Calculations on an O atom (bonded to 4 In; 3.63 Å from the defect) at an O vacancy (charge 0; the missing O was bonded to 4 In; nearest metals In at 1.9 Å, In at 2.0 Å, In at 2.4 Å, In at 2.5 Å and In at 3.6 Å) in non-crystalline In₂O₃ with r2SCAN (remark: such values missed their lab check; a learned potential made the glass; it may ionize in a larger cell) yield a ¹⁷O NMR quadrupolar coupling parameter C_Q of 1.35 MHz and an electric field gradient asymmetry parameter of 0.29.
With r2SCAN, we obtain for Ti_{La} in hexagonal lanthanum oxide [P3̄m1] (spin magnetic moments of 1 and 0 μB in charge states 0 and -1, respectively, metastable in charge state -1) an offset ΔQ of the potential energy curve minima for charge states 0 and -1 of 2.53 amu^½ Å and a maximum displacement of any atom between the q = 0 and q = -1 geometries of 0.14 Å.
With LAK with a full core hole on r2SCAN geometries, we obtain for an O atom (neighbours In at 2.02 Å (which has 4 O), In at 2.09 Å (5 O), In at 2.16 Å (5 O); 2.61 Å from the defect) at an O vacancy (charge 0; the missing O was bonded to 1 In, 1 Ga and 1 Zn; nearest metals Zn at 1.6 Å, Ga at 1.6 Å, In at 2.2 Å, Ga at 3.2 Å and Ga at 3.7 Å) in amorphous In-Ga-Zn oxide (In:Ga:Zn = 3:2:1) (1 eV broadening, energy scale calibrated to ZnO's measured peak) (remark: such values missed their lab check; a learned potential made the glass) an O K-edge XANES onset energy at σ = 0.25 Mb of 530.99 eV, a normalized first moment of the O K-edge XAS spectrum over 528–548 eV of 538.20 eV, an O K-edge NEXAFS peak position (1st of 3) of 532.2 eV, an E_peak (O K-edge XAS, 2nd of 3 peaks) of 533.3 eV and an oxygen K-edge NEXAFS peak position (3rd peak out of 3) of 538.4 eV.
With PBEsol on rescaled r2SCAN geometries, we obtain for a free-standing 0.84 nm thick (100) film of PdSi [Pnma] (12 atomic layers, both faces Si-terminated and cut 0.97 Å above the next Pd layer, 300 K, current along [001]) (remark: not checked against measurements) a Sharvin conductance per width G_Sh/W at a Fermi-level offset of -0.2 eV of 3.70 G₀/nm, a Sharvin conductance per width G_Sh/W at a Fermi-level offset of -0.1 eV of 3.22 G₀/nm, a Sharvin conductance per width G_Sh/W at a Fermi-level offset of +0.1 eV of 3.74 G₀/nm and a Sharvin conductance per width G_Sh/W at a Fermi-level offset of +0.2 eV of 4.31 G₀/nm.
Calculations on N₂H₄* dissociating to NH₂NH* + H* on Ru(0001) at 3.1 Me-amd/nm² (1.59 nm² cell, Me-amd: N,N'-dimethylacetamidinate) with harmonic transition-state theory on RPBE//rev-vdW-DF2 (remark: any barrier to entering the layer is left out) yield a log10 of the unblocked reaction probability per gas-surface encounter at 300 °C (no blocking by the layer) of -16.4.
With LAK on r2SCAN geometries, we obtain for a Zn atom (bonded to 4 O; 2.90 Å from the defect) at an O vacancy (charge +2; the missing O was bonded to 1 In and 3 Zn; nearest metals Zn at 1.9 Å, Zn at 2.3 Å, In at 2.3 Å, Zn at 2.6 Å and Zn at 2.9 Å) in amorphous indium zinc oxide with an atomic In:Zn ratio of 1:2 (remark: such values missed their lab check; a learned potential made the glass) a ⁶⁷Zn NMR quadrupolar coupling parameter C_Q of 12.8 MHz.
With PBEsol on HSE06 geometries, we obtain for the N_{O}–Na_{Mg} pair in magnesium oxide (MgO) [Fm3̄m] (charge +3, spin 1/2, about C1 symmetry, nucleus: Mg with 5 O at 1.87 to 2.47 Å and 1 N at 1.96 Å, 1.96 Å from the atom with the most spin) a ²⁵Mg quadrupolar coupling constant C_Q of 12.4 MHz and a local spin population from Voronoi analysis of 0.024 electrons.
Calculations on interstitial O near the interface of monoclinic ZrO2(001) on amorphous SiO2 (3.6 Å into the monoclinic ZrO2 from interface 1, bonded to 1 O + 3 Zr at charge +2, bonded to 3 Zr at charge -2) with HISS (remark: one site in one model; includes a wider rearrangement of the stack; the defect moves or rebonds away from this site; its depth differs with its charge; the same calculation in HSE06 missed its lab check) yield an ε(0/-2) − E_VBM (monoclinic ZrO₂) of 2.25 eV.
Calculations on the etch step (*Ge)(*Si)(*SiH)GeF + HF(g) → (*Ge)(*Si)GeF2 + *SiH2 (HF breaking the Ge-Si dimer bond) on Si0.5Ge0.5(100)-(2×1), with one H on each dimer atom (at the Ge that starts bonded to F at 1.77, Si at 2.40, Si at 2.46 and Ge at 2.44 Å, whose 2.46 Å bond breaks, 1.22 nm² cell) with transition-state theory on HSE06-D3(BJ)//r2SCAN+rVV10 with a ωB97M-V cluster correction (remark: r2SCAN+rVV10 missed its lab check on barriers; one random arrangement of the alloy) yield a base-10 logarithm of the reaction rate in s⁻¹ per unoccupied site, starting from the gaseous reactant at 1 Torr and 25 °C of -17.3, a base-10 logarithm of the reaction rate in s⁻¹ per unoccupied site, starting from the gaseous reactant at 1 Torr and 250 °C of -8.5, a base-10 logarithm of the reaction rate in s⁻¹ per unoccupied site, starting from the gaseous reactant at 1 Torr and 600 °C of -3.8, a common logarithm of the rate coefficient in s⁻¹ for crossing the barrier from the adsorbed state at 25 °C of -15.4, a common logarithm of the rate coefficient in s⁻¹ for crossing the barrier from the adsorbed state at 250 °C of -3.3 and a common logarithm of the rate coefficient in s⁻¹ for crossing the barrier from the adsorbed state at 600 °C of 3.1.
Calculations on the elementary step SiH₃Cl* → SiH₂Cl* + H* on the Si-precovered (7.6 per nm²) Si-terminated IrSi(011) surface, axes b < a < c (periodic surface cell of 1.57 square nanometres) with r2SCAN+rVV10//rev-vdW-DF2 (remark: the same calculation in rev-vdW-DF2 missed its lab check on clean surfaces' barriers) yield a forward activation barrier from the adsorbed reactant of 0.21 eV, a reverse barrier height, E_b,rev, from products at infinite separation on the surface of 1.40 eV, an E_TS relative to the gas-phase reactant of -0.20 eV and a change in transition-state energy from the clean surface, with both energies relative to the gas of 0.29 eV.
With ωB97M-V/SMD//B3LYP-D4, we obtain for the aqueous reaction with reactants H₂O₂ and Al(OH)₂(AsH₂)(H₂O) and products H₂O and Al(OH)₂(OAsH₂)(H₂O) (1 molar in pure water, molecules treated as undissociated, explicit solvent omitted) (remark: checked against only a few measurements) a Gibbs free energy of reaction at 25 °C of -395.7 kJ/mol and a reaction energy (electronic, no ZPE or thermal corrections) of -407.7 kJ/mol.
With r2SCAN+rVV10, we obtain for a tetragonal P4mm PbZr₀.₅Ti₀.₅O₃(001) ferroelectric capacitor with Pt(001) electrodes under short-circuit boundary conditions (16 cation planes thick, ending in (Zr,Ti)O2 below and PbO above, ordered alloy, fcc Pt strained to fit the film, abrupt single-domain model, polarized away from the top interface, planes counted from the interface that the polarization points away from) (remark: not checked against measurements) an out-of-plane polar cation–anion displacement in cation layer 13 of 0.42 Å, an out-of-plane polar cation–anion displacement in cation layer 14 of 0.33 Å, an out-of-plane polar cation–anion displacement in cation layer 15 of 0.36 Å and an out-of-plane polar cation–anion displacement in cation layer 16 of 0.42 Å.
Calculations on an O atom (bonded to 4 In; 3.66 Å from the defect) at interstitial H (charge -1; as a hydroxyl; nearest metals Ga at 2.5 Å, In at 2.7 Å, In at 2.8 Å, In at 3.0 Å and In at 3.1 Å) in amorphous indium gallium oxide with an atomic In:Ga ratio of 2:1 with r2SCAN (remark: such values missed their lab check; a learned potential made the glass; it may ionize in a larger cell; metals trap two of the electrons, and in HSE06 such forms are almost never as stable as charge +1; includes a lasting rearrangement of the glass) yield a ¹⁷O NMR quadrupolar coupling parameter C_Q of 1.76 MHz and an electric field gradient asymmetry parameter of 0.10.
Calculations on Arᵢ in ordered AlSb₀.₅As₀.₅ [P4̄m2] (chemically ordered alloy) with HSE06 yield a nearest-neighbor Ar-As distance (charge state +2) of 2.78 Å.
With harmonic transition-state theory on optB88-vdW//rev-vdW-DF2, we obtain for AlF₂I(ads) → AlF₂(ads) + I(ads) on Al-terminated NiAl(100) (remark: the same calculation in rev-vdW-DF2 missed its lab check on barriers) a base-10 logarithm of the forward reaction rate constant in s⁻¹ at 200 °C of 11.1, a base-10 logarithm of the forward reaction rate constant in s⁻¹ at 300 °C of 11.4, a base-10 logarithm of the forward reaction rate constant in s⁻¹ at 400 °C of 11.6, a common logarithm of the rate constant of the back reaction in s⁻¹ per site, at 300 °C and unit coverages of 10.3 and a log10 of the reactive sticking probability at 300 °C of 0.0.
Calculations on the aqueous conversion of [As(C2O4)2(OH)2]⁻ (octahedral, singlet, ligand bound by 4 carboxyl O) to [As(C2HO4)(C2O4)(OH)3]⁻ (octahedral, singlet, ligand bound by 3 carboxyl O, protonated at carboxyl O) (balanced by liquid water; ligand, in any protonation state: oxalate) with r2SCAN-D4/SMD//B3LYP-D4 with no outer waters (remark: not checked against measurements) yield a standard Gibbs energy change (ΔG°, 25 °C) of 26.9 kJ/mol.
Calculations on H bound to the Hf vacancy in hafnium diboride (HfB₂) [P6/mmm] (H neighboring 1 B, incl. Hf vacancy formation, μ_H from H₂(g), μ_Hf from pure Hf) with r2SCAN+rVV10 on rescaled r2SCAN geometries (remark: not checked against measurements) yield a solution energy without ZPE correction of 5.31 eV and a ZPE-corrected solution energy (ZPE from r2SCAN) of 5.40 eV.
Calculations on the aqueous oxidation of the Si-H bond of Si(SiH3)F2-H (a cluster model of silicon) by HO2⁻ (3 further explicit waters, etchant at 1 mol/L, multistep oxidation) with LC-ωPBE-D3(BJ)/SMD//B3LYP-D4 (remark: this method missed its lab check; the change with temperature is unreliable) yield a log10 of the pseudo-first-order Eyring rate constant per bond in s⁻¹ at 80 °C and 1 mol/L etchant of -0.9.
Calculations on the Ta_{Sn}–Zn_{Sn} pair in rutile tin dioxide (lowest-energy structure taken separately for each charge) with HSE06 (remark: not checked against measurements) yield a lowest principal value of the elastic dipole tensor for q = -1, E_F = E_VBM (positive = expansive) of -2.3 eV, an elastic dipole tensor, middle principal component, q = -1, E_F at VBM, positive if the defect expands the lattice of -1.3 eV and a highest elastic dipole principal value for the defect with charge -1, Fermi level at the top of the valence band (expansion positive) of 1.9 eV.
With HISS, we obtain for Ga_Hf point defect close to the interface of amorphous HfO₂ on amorphous InGa₃Zn₂O₈ (0.8 Å deep in the a-HfO₂ layer measured from interface 2, bonded to 6 O) (remark: one site in one model; shallow levels aren't counted) a stable defect charge at E_F − E_V = 0, with E_V that of a-InGa₃Zn₂O₈ of 1 e and an equilibrium charge state at E_F = E_C in a-InGa₃Zn₂O₈ of -1 e.
With LAK on r2SCAN geometries, we obtain for a Zn atom (bonded to 4 O; 3.94 Å from the defect) at interstitial H (charge -1; as H on metal; nearest metals Zn at 1.6 Å, Zn at 1.9 Å, In at 2.2 Å, Zn at 3.0 Å and Zn at 3.1 Å) in amorphous indium zinc oxide with an atomic In:Zn ratio of 1:3 (remark: such values missed their lab check; a learned potential made the glass; usually not the lowest form at this charge) a ⁶⁷Zn NMR quadrupolar coupling parameter C_Q of -16.9 MHz.
Calculations on the gas-phase dissociative ionization e⁻ + Mo(NMe2)4 → Mo(NMe2)3 + NMe2⁺ (rearranged) + 2 e⁻ with B2GP-PLYP-D3(BJ)//ωB97X-D3(BJ) (remark: not checked against measurements) yield a 0 K thermochemical threshold energy of 8.88 eV.
Calculations on B at the C site with added H near the interface between SiO₂ and 4H-SiC(112̄0) (interface 1, depth 2.2 Å on the 4H-SiC side) with HSE06 (remark: one site in one model; one charge is only metastable; the passivant doesn't stay bonded at the defect; includes a wider rearrangement of the stack; its depth differs with its charge; this method missed its lab check) yield a (+4/+3) charge transition level above the VBM of 4H-SiC of -0.26 eV and a (+3/+2) charge transition level above the VBM of 4H-SiC of -0.10 eV.
Calculations on the third intermediate in the aqueous cleavage of the Si-O bond of Si(OSiH3)F2-OSiH3 (a cluster model of SiO2) by water (4 further explicit waters, in pure water, associative path; at this point: adduct) with B3LYP-D4/C-PCM yield a silicon–oxygen separation along the bond to the leaving group of 1.922 Å.